Computed values

bare m-ZrO2(001) surface, ordered monolayer of the phosphonic acid C4H11O3P (R-PO(OH)2 → RPO3H* + H*, R = butyl, H* on a surface anion), 1-molecule cell, 3.73 molecules/nm² / optB88-vdW on rev-vdW-DF2 geometries (remark: this kind of calculation missed its lab check; such changes were mostly too negative; the surface may rebuild to a lower form) / WF shift vs. uncoated substrate (flat-band vacuum-level step): -1.27 eV